DFT results

amorphous In₂O₃, In atom (neighbours O at 2.04, 2.14, 2.15 and 2.16 Å; nearest metal In at 3.21 Å; 2.18 Å from the defect) at an O vacancy (charge +1; the missing O was bonded to 4 In; nearest metals In at 2.0 Å, In at 2.2 Å, In at 2.3 Å, In at 2.7 Å and In at 3.4 Å) by HSE06 on r2SCAN geometries (remark: a learned potential made the glass; it may ionize in a larger cell; this form is never the stable one in HSE06) => local s spin magnetization inside the PAW sphere 0.033 electrons, α minus β p-electron population in the atom's PAW sphere 0.025 electrons, d contribution to the atomic spin moment inside the PAW sphere 0.008 electrons
amorphous InGaZnO₄ with a low mass density of 5.53 g cm⁻³, Zn atom (neighbours O at 1.94, 2.04 and 2.06 Å; nearest metal Ga at 2.76 Å; 1.94 Å from the defect) at an O vacancy (charge +1; the missing O was bonded to 1 Ga and 2 Zn; nearest metals Ga at 1.6 Å, Zn at 1.9 Å, Ga at 3.0 Å, Zn at 3.2 Å and Ga at 3.7 Å) by LAK on r2SCAN geometries (remark: a learned potential made the glass; this form is never the stable one in HSE06) => local s spin magnetization inside the PAW sphere 0.074 electrons, α minus β p-electron population in the atom's PAW sphere 0.059 electrons, d contribution to the atomic spin moment inside the PAW sphere 0.000 electrons
amorphous In-Ga-Zn-O (In:Ga:Zn = 5:1:6), O atom (neighbours Zn at 2.00 Å (which has 4 O), In at 2.11 Å (5 O), In at 2.17 Å (5 O), In at 2.26 Å (4 O); 2.55 Å from the defect) at an O vacancy holding one H (charge 0; as H on metal; the missing O was bonded to 2 In and 2 Zn; nearest metals In at 1.8 Å, In at 2.0 Å, In at 2.5 Å, Zn at 2.5 Å and Zn at 2.8 Å) by LAK on r2SCAN geometries (remark: a learned potential made the glass; it may ionize in a larger cell; this form is never the stable one in HSE06) => local s spin magnetization inside the PAW sphere 0.005 electrons, α minus β p-electron population in the atom's PAW sphere 0.046 electrons
amorphous Ga₂O₃, Ga atom (neighbours O at 1.84, 1.90 and 1.94 Å; H at 1.69 Å; nearest metal Ga at 2.82 Å; 1.66 Å from the defect) at an O vacancy holding one H (charge 0; as H on metal; the missing O was bonded to 3 Ga; nearest metals Ga at 1.7 Å, Ga at 2.0 Å, Ga at 2.2 Å, Ga at 3.0 Å and Ga at 3.4 Å) by LAK on r2SCAN geometries (remark: a learned potential made the glass; this form is never the stable one in HSE06) => local s spin magnetization inside the PAW sphere 0.041 electrons, α minus β p-electron population in the atom's PAW sphere 0.041 electrons, d contribution to the atomic spin moment inside the PAW sphere 0.012 electrons
amorphous In-Ga-Zn-O (In:Ga:Zn = 1:3:2), In atom (neighbours O at 2.06, 2.09, 2.16, 2.22 and 2.28 Å; nearest metal Zn at 3.01 Å; 4.7 Å from the defect) at an O vacancy (charge +1; the missing O was bonded to 2 Ga and 1 Zn; nearest metals Ga at 1.9 Å, Zn at 2.0 Å, Ga at 2.2 Å, Ga at 3.7 Å and Zn at 3.9 Å) by r²SCAN (remark: a learned potential made the glass; this form is never the stable one in HSE06) => local s spin magnetization inside the PAW sphere 0.001 electrons, α minus β p-electron population in the atom's PAW sphere 0.001 electrons, d contribution to the atomic spin moment inside the PAW sphere 0.001 electrons
amorphous In-Ga-Zn-O (In:Ga:Zn = 3:2:1), In atom (neighbours O at 2.06, 2.07, 2.10, 2.10 and 2.48 Å; nearest metal Ga at 3.02 Å; 2.33 Å from the defect) at an O vacancy (charge +1; the missing O was bonded to 3 In and 1 Ga; nearest metals Ga at 1.5 Å, In at 1.9 Å, In at 2.3 Å, In at 2.9 Å and Ga at 3.7 Å) by HSE06 on r2SCAN geometries (remark: a learned potential made the glass; this form is never the stable one in HSE06) => local s spin magnetization inside the PAW sphere -0.001 electrons, α minus β p-electron population in the atom's PAW sphere 0.000 electrons, d contribution to the atomic spin moment inside the PAW sphere 0.003 electrons
amorphous Ga-Zn oxide (Ga:Zn = 1:5), Zn atom (neighbours O at 1.88, 1.90 and 2.01 Å; nearest metal Zn at 2.91 Å; 1.97 Å from the defect) at an O vacancy (charge +1; the missing O was bonded to 1 Ga and 2 Zn; nearest metals Ga at 1.8 Å, Zn at 1.9 Å, Zn at 2.0 Å, Zn at 3.2 Å and Ga at 3.2 Å) by r²SCAN (remark: a learned potential made the glass; this form is never the stable one in HSE06) => local s spin magnetization inside the PAW sphere 0.011 electrons, α minus β p-electron population in the atom's PAW sphere 0.025 electrons, d contribution to the atomic spin moment inside the PAW sphere 0.013 electrons
amorphous Ga-Zn oxide (Ga:Zn = 1:1), Ga atom (neighbours O at 1.82, 1.85, 1.86 and 1.93 Å; nearest metal Ga at 2.83 Å; 4.56 Å from the defect) at an O vacancy (charge +1; the missing O was bonded to 2 Ga and 1 Zn; nearest metals Ga at 1.8 Å, Zn at 2.1 Å, Ga at 2.6 Å, Zn at 3.2 Å and Ga at 3.5 Å) by LAK on r2SCAN geometries (remark: a learned potential made the glass; this form is never the stable one in HSE06) => local s spin magnetization inside the PAW sphere 0.005 electrons, α minus β p-electron population in the atom's PAW sphere 0.005 electrons, d contribution to the atomic spin moment inside the PAW sphere 0.001 electrons